{"formula": "monoclinic As2BiLa4Te", "sg": "P2/m, no. 10", "xc": "OFR2", "D(E) averaged from about 0.4 eV below to about 0.4 eV above E_F [states/eV per atom]": 0.347}
{"formula": "orthorhombic intermetallic Ru2CoAl3", "sg": "Fmmm, no. 69", "case": "platinum atom occupying an aluminum lattice site (next to 2 Co and 6 Ru), substitution level 1/12", "xc": "optB86b-vdW", "remark": "doubtful: it includes the strain energy of another functional's geometry", "substitution energy [eV]": 1.62}